Computed values

amorphous Al₂O₃ surface at a coverage of 7.2 OH per nm², surface Al atom (bonded to 4 O, and to O of the adsorbate; 1.7 Å below the adsorbate-free surface's top heavy atom) beside reacted HCOOH (split into CHO2 (on Al) and H (on O)), coverage = 0.90/nm2 by HSE06 ΔSCF on r²SCAN+rVV10 geometries (remark: one small patch, and a learned potential made the glass; the surface is metastable, as it has a lower form; other products may be lower) → core-level Al 2p3/2 binding-energy shift (relative to the substrate's own line) 0.60 eV
solid Cu(C8H15N2)2 (C8H15N2 has SMILES CC[N-]C(C)=CC(C)=NC), molecular crystal, space group P-1, 4 formula units per primitive cell by rev-vdW-DF2 → density 1.309 g/cm³
splitting of surface-bound SiBr₂CH₃ into surface-bound CH₃ and SiBr₂ on the Si-terminated (210) face of TiSi (b shortest, a longest) by harmonic transition-state theory on rev-vdW-DF2 (remark: this method missed its lab check on barriers) → log10 of the forward rate constant in s⁻¹ (200 °C) -1.6, log10 of the forward rate constant in s⁻¹ (300 °C) 0.9, log10 of the forward rate constant in s⁻¹ (400 °C) 2.7, log10 of the backward rate constant in s⁻¹ (300 °C, per site at unit coverages) 6.5
4H-SiC, B-for-C substitution, 4H polytype, charge 0, spin 1/2, on the quasi-cubic site of C, about C1 symmetry, nucleus: Si with 3 C at 1.87 to 1.90 Å and 1 B at 1.99 Å, 1.99 Å from the atom with the most spin by PBEsol on HSE06 geometries → net spin on the atom (in its Voronoi cell) 0.068 electrons
monoclinic ZrO₂ (P2₁/c, #14), interstitial H atom, charge 0, spin 1/2, about C1 symmetry, nucleus: Zr with 7 O at 2.13 to 2.26 Å and 1 H at 2.36 Å, with the most spin by HSE06 hybrid DFT (remark: not checked against measurements; this charge is never the stable one) → quadrupole coupling eQVzz/h of ⁹¹Zr -13.7 MHz, field-gradient asymmetry η 0.67
the gas-phase ion-pair formation e⁻ + PdCpF → PdCp⁺ + F⁻ + e⁻ by ωB97M-V//ωB97X-D3(BJ) (remark: not checked against measurements; a ground state's spin is unsure) → thermochemical threshold energy at 0 K 7.23 eV
gas-phase reaction HiPr-amd → CH3CH(CH3)NHC(CH3)NH + CH3CHCH2, HiPr-amd: N,N'-diisopropylacetamidine by r²SCAN+rVV10//PBE0-D3(BJ) (remark: not checked against measurements) → reaction enthalpy at 298 K 78.8 kJ/mol
In-Zn-O in the amorphous phase (In:Zn at. ratio 1:3), O atom (neighbours Zn at 1.94 Å (which has 4 O), Zn at 1.96 Å (3 O), Zn at 2.16 Å (5 O), In at 2.27 Å (6 O); 2.52 Å from the defect) at an O vacancy (charge +2; the missing O was bonded to 1 In and 3 Zn; nearest metals Zn at 2.1 Å, In at 2.2 Å, Zn at 2.3 Å, Zn at 2.4 Å and In at 3.4 Å), broadened by 1 eV, energy scale aligned to the experimental peak of ZnO by r²SCAN with a full core hole (remark: such values missed their lab check; a learned potential made the glass; includes a lasting rearrangement of the glass) → onset of the O K-edge absorption (where the cross-section reaches 0.25 Mb) 531.57 eV, centroid of the O K-edge absorption (over 528 to 548 eV) 538.38 eV, peak energy of the O K-edge absorption (1st of 4 peaks) 533.7 eV, peak energy of the O K-edge absorption (2nd of 4 peaks) 536.9 eV, peak energy of the O K-edge absorption (3rd of 4 peaks) 538.8 eV, peak energy of the O K-edge absorption (4th of 4 peaks) 545.7 eV
reduced-density amorphous InGaZnO₄ (ρ = 5.53 g cm⁻³), O atom (bonded to 2 In, 1 Ga and 1 Zn at 2.03 to 2.18 Å), sample 1, generated by quenching, no defect introduced by r²SCAN with semicore states (remark: such values missed their lab check; a learned potential made the glass) → quadrupole coupling C_Q of ¹⁷O -2.31 MHz
B–Lu pair (neutral atoms, isolated), lowest electronic state found, head-on collision, vs. center-of-mass energy by scalar-relativistic r²SCAN (remark: not checked against measurements) → distance of closest approach (at 1 eV) 1.631 Å, distance of closest approach (at 3 eV) 1.495 Å, distance of closest approach (at 10 eV) 1.270 Å, distance of closest approach (at 30 eV) 1.048 Å, distance of closest approach (at 100 eV) 0.815 Å, distance of closest approach (at 300 eV) 0.606 Å
amorphous In-Ga-Zn-O (In:Ga:Zn = 1:1:4), In atom (with a share of the trapped electrons; neighbours O at 2.17, 2.17 and 2.43 Å; nearest metal Zn at 2.70 Å; 1.08 Å from the defect) at an O vacancy (charge 0; the missing O was bonded to 1 In, 1 Ga and 1 Zn; nearest metals In at 1.1 Å, Zn at 1.8 Å, Ga at 2.9 Å, Zn at 3.1 Å and Zn at 3.3 Å) by r2SCAN meta-GGA (remark: such values missed their lab check, which had only other elements; a learned potential made the glass) → quadrupole coupling C_Q of ¹¹⁵In -367 MHz, field-gradient asymmetry η 0.88
Be–Mo pair (neutral atoms, isolated), lowest electronic state found, head-on collision, vs. center-of-mass energy by scalar-relativistic MP2 (remark: not checked against measurements) → distance of closest approach (at 1000 eV) 0.3528 Å, distance of closest approach (at 3000 eV) 0.2109 Å
CH₃C/Cu(111), 0.9 nm² surface supercell by rev-vdW-DF2 (remark: at best metastable in rev-vdW-DF2) → work function (10.0 per nm²) 3.20 eV, mean Bader charge per adsorbate (10.0 per nm²) -0.41 e, work function (11.1 per nm²) 2.98 eV, mean Bader charge per adsorbate (11.1 per nm²) -0.41 e
W(110)/a-Al₂O₃/W(110) stack with 6.2 extra O atoms per nm², O atom (bonded to 4 Al at 1.78 to 1.95 Å; 3.3 Å into the amorphous Al2O3 from the electrode's outer plane) in a stack by PBEsol ΔSCF on r²SCAN geometries (remark: atoms' shifts narrowly missed their lab check; one small model of the interface; the stack has a lower, rebuilt form; the shift's zero is unsure by a few tenths of an eV) → core-level O 1s binding-energy shift (relative to the mean line 3 to 5.5 Å from the metal in the amorphous Al2O3) 0.38 eV, initial-state part of the O 1s shift (relative to the mean line 3 to 5.5 Å from the metal in the amorphous Al2O3) 0.62 eV, final-state (screening) part of the O 1s shift (relative to the mean line 3 to 5.5 Å from the metal in the amorphous Al2O3) -0.24 eV
ZrO₂:(Mg,W) in the polar Pca2₁ phase, on 3.12% and 3.12% of cation sites respectively, zero external stress, random alloy modelled by one Zr₃₀MgWO₆₄ SQS by r²SCAN+rVV10 → mean Bader charge of Mg 1.78 e, mean Bader charge of Zr 2.69 e, mean Bader charge of W 3.14 e, mean Bader charge of O -1.34 e
Ni(tmeda)Cl2 adsorbed on Al/Ni-terminated NiAl(110), tmeda: tetramethylethylenediamine by r²SCAN+rVV10//rev-vdW-DF2 (remark: the same calculation in rev-vdW-DF2 missed its lab check; may be bound too weakly, as this method favours another spin) → adsorption energy (negative if bound) -1.44 eV, formation energy (against Ni(s), CH4(g), NH3(g), HCl(g) and H2(g)) 3.63 eV
dried a-SiO₂ with strained, exposed Si sites and 1.4 free OH/nm², reaction BCl3 → BCl2* + Cl*, 1.45 nm² surface unit cell by rev-vdW-DF2//r²SCAN+rVV10 (remark: r2SCAN+rVV10 missed its lab check on barriers; one patch of a glass that a learned potential made; the slab has a lower form) → activation barrier (from the adsorbed state) 0.29 eV, transition-state energy (relative to the separated reactants) -0.16 eV
dissociative electron attachment to gas-phase MoO₂F₂ yielding MoO₂F⁻ + F by CCSD(T)//ωB97X-D3(BJ) (remark: not checked against measurements; some of this molecule's thresholds have a large triples correction) → thermochemical threshold energy at 0 K 3.30 eV
gas-phase dissociative ionization e⁻ + SeCl(NMe2) → Se(NMe2) + Cl⁺ + 2 e⁻ by r²SCAN-D4//ωB97X-D3(BJ) (remark: not checked against measurements) → thermochemical threshold energy at 0 K 15.60 eV
Al(CH3)2 adsorbed on Al/Co-terminated CoAl(110) by rev-vdW-DF2 (remark: some starts fell apart, so it may be short-lived) → shortest bond from adsorbate Al to surface Co 2.57 Å, shortest bond from adsorbate Al to surface Al 2.87 Å, Al-C bond length within the adsorbate 1.99 Å, C-H bond length within the adsorbate 1.10 Å
Si dangling bond back-bonded to three O atoms near the SiO₂/Si(001) interface, in the amorphous SiO₂, 3.1 Å away from interface 1 by HSE06 hybrid DFT (remark: one site in one model; one charge is only metastable; this method missed its lab check) → vertical level above valence band of Si (charge -1 to 0) 0.17 eV, relaxation energy after the vertical transition (charge -1 to 0) 1.35 eV, mass-weighted displacement ΔQ between the charge states (0/-1) 3.8 amu^½ Å
Mg3Au (P-3c1), r2SCAN structure by LAK + Boltzmann transport with a constant mean free path (remark: not checked against measurements) → transverse orbital magnetoresistance Δρ/ρ (averaged over three axes, with field times mean free path at 100 T nm) 8.5 %, transverse orbital magnetoresistance Δρ/ρ (averaged over three axes, with field times mean free path at 1000 T nm) 110 %, longitudinal orbital magnetoresistance Δρ/ρ (averaged over three axes, with field times mean free path at 100 T nm) 4.6 %, longitudinal orbital magnetoresistance Δρ/ρ (averaged over three axes, with field times mean free path at 1000 T nm) 39 %
gaseous MnMe, name: methylmanganese by r²SCAN-D4//ωB97X-D3(BJ) (remark: not checked against measurements) → anion vertical detachment energy 0.74 eV
the gas-phase dissociative ionization e⁻ + SiFBrI2 → SiFBrI⁺ + I + 2 e⁻ by PBE0-D3(BJ)//ωB97X-D3(BJ) (remark: not checked against measurements) → thermochemical threshold energy at 0 K 10.83 eV